DFT results

Within r2SCAN meta-GGA, ZrNb₂Sn [Cmcm, orthorhombic] is found to have a real part ε_1 of the complex permittivity for 633 nm light of 0.10 and an ε″(633 nm) of 23.
Within r2SCAN meta-GGA, Y2Pt6Ge [P-3m1] is found to have a real part ε_1 of the complex permittivity for 633 nm light of 2.4 and an ε″(633 nm) of 22.
ScZrZn₁₇ [R3m, rhombohedral] was studied in r2SCAN meta-GGA, where its real part ε_1 of the complex permittivity for 633 nm light equals 4.1 and its ε″(633 nm) equals 29.
Pt₉Sn₂Ge [P4/mmm, tetragonal] was studied in r2SCAN meta-GGA, where its real part ε_1 of the complex permittivity for 633 nm light equals 25 and its ε″(633 nm) equals 38.